1. AlBrCl3(ads) → AlCl3(ads) + Br(ads) on Al3Sc(111) with mixed Al/Sc termination: rev-vdW-DF2 length of the breaking Al-Br bond in the transition state 2.53 Å, rigid-slab imaginary frequency at the first-order saddle point, given as a positive number 80 cm^-1, net atomic Bader charges summed over the adsorbate in the transition state -0.94 e, ZPVE correction to the forward barrier height -0.01 eV
2. loss of one Br atom from adsorbed Al(CH3)BrCl to the surface, forming Al(CH3)Cl* and Br*, on Al-terminated Al3Ta(110): rev-vdW-DF2 length of the breaking Al-Br bond in the transition state 4.94 Å, rigid-slab imaginary frequency at the first-order saddle point, given as a positive number 12 cm^-1, net atomic Bader charges summed over the adsorbate in the transition state -1.06 e, ZPVE correction to the forward barrier height -0.01 eV
3. Br-transfer step from adsorbed AlHBr to the W(110) surface, AlHBr* → AlH* + Br*: rev-vdW-DF2 length of the breaking Al-Br bond in the transition state 2.73 Å, rigid-slab imaginary frequency at the first-order saddle point, given as a positive number 59 cm^-1, net atomic Bader charges summed over the adsorbate in the transition state -0.11 e, ZPVE correction to the forward barrier height -0.02 eV
4. the reaction Al(C2H5)Br2* → Al(C2H5)Br* + Br* on Al-terminated Al3Ti(110): rev-vdW-DF2 length of the breaking Al-Br bond in the transition state 3.24 Å, rigid-slab imaginary frequency at the first-order saddle point, given as a positive number 35 cm^-1, net atomic Bader charges summed over the adsorbate in the transition state -1.21 e, ZPVE correction to the forward barrier height -0.01 eV